First-principles data

compound & system & functional & remark & result \\
\hline
p(2×2) asymmetric-dimer reconstruction of clean Si(100) & surface Si atom (bonded to H and 3 Si; 0.5 Å below the adsorbate-free surface's top heavy atom) beside intact adsorbed SiH3(NiPr2), surface coverage 0.85 nm⁻² & r²SCAN+rVV10 & at best metastable, as a reacted form is lower & length of the Si–H bond 1.67 Å; min. Si-Si bond distance 2.36 Å; d$_{max}$(Si–Si) 2.40 Å \\
non-crystalline Si$_3$N$_4$ functionalized with NH$_2$ at 4.3 groups/nm² and NH at 4.3 groups/nm² & surface Si atom (bonded to H and 3 N; 2.2 Å below the adsorbate-free surface's top heavy atom) beside reacted SiHMe3 (split into C3H9Si (on N) and H (on Si)), surface coverage 0.86 nm⁻² & r²SCAN+rVV10 & one small patch, and a learned potential made the glass; the surface is metastable, as it has a lower form; other products may be lower & length of the Si–H bond 1.48 Å; smallest bonded Si–N distance 1.71 Å; longest Si–N bond 1.73 Å \\
hydroxyl-terminated α-Al$_2$O$_3$(0001) at a bridging OH coverage of 15.3 nm⁻² & Si atom (in ClH2Si; bonded to 2 H and Cl, and to O of the surface) of the adsorbed product of the step O-H* + SiH2Cl2 → O-SiH2Cl* + HCl, surface coverage 0.73 nm⁻² & r²SCAN+rVV10 & the product may have lower forms & length of the Si–H bond 1.48 Å; length of the Si–Cl bond 2.09 Å; r(Si_ads–O_surf) 1.61 Å; height above the topmost non-hydrogen atom of the adsorbate-free surface 1.7 Å \\
adsorbate-free (100) surface of Si$_{0.5}$Ge$_{0.5}$ with p(2×2)-ordered tilted dimers & Si atom (in H2ISi; bonded to 2 H and I, and to Ge of the surface) of reacted SiH2I2 (split into H2ISi (on Ge and Si) and I (on Si)), surface coverage 0.82 nm⁻² & r²SCAN+rVV10 & one random arrangement of the alloy; other products may be lower & length of the Si–H bond 1.48 Å; length of the Si–I bond 2.56 Å; r(Si_ads–Ge_surf) 2.38 Å; height above the topmost non-hydrogen atom of the adsorbate-free surface 1.6 Å \\
dried amorphous SiO2, with strained, exposed Si and 1.4 free OH per nm² & surface Si atom (bonded to H and 3 O; 1.5 Å below the adsorbate-free surface's top heavy atom) beside reacted SiH4 (split into SiH3 (on O) and H (on Si)), coverage 0.69 per nm² & r²SCAN+rVV10 & one small patch, and a learned potential made the glass; the surface is metastable, as it has a lower form; other products may be lower & length of the Si–H bond 1.46 Å; smallest bonded Si–O distance 1.64 Å; longest Si–O bond 1.68 Å \\